First-principles data

Crystal, System, Functional, Remark, "O 1s core-level binding energy (CLBE, from the surface's pre-adsorption vacuum level, aligned to one measured peak) [eV]", O 1s CLS relative to the substrate component [eV], Initial-state part of BE(O 1s) − BE(substrate O 1s) [eV], Final-state component of the O 1s CLS (referenced to the substrate line) [eV]
bare amorphous InGaZnO4, "O atom (bonded to C, and to Zn of the surface) of intact adsorbed CO2, coverage 0.86 per nm²", r²SCAN ΔSCF on r²SCAN+rVV10 geometries, "its lab check passed, but had no case like this; one small patch, and a learned potential made the glass; a bond of the surface opens", 537.95, 1.91, 0.67, 1.24